DFT results

With r²SCAN, we obtain for Te incorporated on the Br sublattice (TeBr) in a sheet of Sc₂O₂ClBr (1 out of 4) (remark: doubtful) a valence band maximum below the vacuum level of 6.51 eV. With MACE-MPA-0 (machine-learned potential), we obtain for Fe₂PtCoNi₅ (Cm) a bulk modulus of 206 GPa.